{"formula": "Al2W2Nb3Ti", "sg": "I4mm", "xc": "LDA (VWN)", "remark": "doubtful: it includes the strain energy of another functional's geometry", "energy relative to the composition-weighted average of Ti2WAl and Nb2WAl in their P4/mmm forms [meV atom⁻¹]": -20.54}